Simulation summary

compound  case  method  remark  log10(r_Ru(0001) / rF-Si3N4), lower limit, at 150 °C  upper limit of log10 of the precursor uptake rate on Ru(0001) divided by that on the fluorinated Si3N4 surface at 150 °C
Ru(0001) (clean) vs. a-Si3N4 (4.3 F per nm², 4.3 NH per nm²)  initial uptake of bis(ethylcyclopentadienyl)ruthenium with no inhibitor, 10 Pa precursor partial pressure  transition-state theory on rev-vdW-DF2//r2SCAN+rVV10 (no better than guessing on published processes)  this method missed its lab check on sticking probabilities; first steps on ideal surfaces, not a film's selectivity; one patch of a glass that a learned potential made; the limits are for a further step that takes 1 s or no time; the slab has a lower form; this approach missed its lab check on selectivity; uptake on Ru(0001) may be too high  24.3  26.4